Calculated properties

Formula, Space group, Theory, Result
SrNi4Si6, "I-42m, No. 121", r²SCAN, interband ε2 (3 eV) 19; interband ε2 (5 eV) 9.5
Hf5NbC5, C2/m, r²SCAN, permittivity at 633 nm (ε1) 3.9; permittivity at 633 nm (ε2) 18
W2Ga3Al4, C2/m, r²SCAN, field gradient Vzz (W) -28.3 ×10²¹ V/m²; field gradient's asymmetry (W) 0.43
Hf3GaC, Cmcm, r²SCAN, elastic constant (C11) 306 GPa; elastic constant (C12) 103 GPa; elastic constant (C13) 86.7 GPa; elastic constant (C22) 234 GPa; elastic constant (C23) 88.9 GPa; elastic constant (C33) 323 GPa